{"formula": "gas-phase dissociation SiH2(OtBu)⁺ → SiH2 + OtBu⁺ (rearranged)", "xc": "ωB97M-V//ωB97X-D3(BJ)", "remark": "not checked against measurements", "dissociation energy at 0 K [eV]": 2.92}